Computed values

Compound	System	Theory	Remark	net Cu atom uptake per ALD cycle at 300 °C [atoms/nm²]
Cu(P(CH3)3)(acac)/N2H4 thermal ALD of Cu on Cu(111)	doses: 10 Pa for 2 s then 100 Pa for 10 s, with 5 s purges, acac: acetylacetonate	a mean-field microkinetic model on r2SCAN+rVV10//rev-vdW-DF2 (worse than guessing on published processes)	this model missed its lab check; the model has no sink for the precursor's carbon, so any that stays limits growth; no growth of Cu, with solid C favoured; that may be false, as this functional puts deposition too far uphill; a gap in growth may be false, as a full layer can jam in the model	0.065